ZnCdTe2 [No. 26] was studied in PBEsol, where its frequency of the highest optical mode at Γ in the computed cell equals 180.3 1/cm.

double perovskite Ba2ZnWO6 was studied in r²SCANh, where its calculated smallest direct gap equals 4.342 eV.

Zr2PdSi2 [No. 71] was studied in MACE-MPA-0 (machine-learned potential), where its bulk modulus B equals 144 GPa.

V3S2Se4 [No. 164] was studied in rVV10 (remark: without LO-TO splitting), where its highest optical phonon frequency at Γ equals 356 1/cm.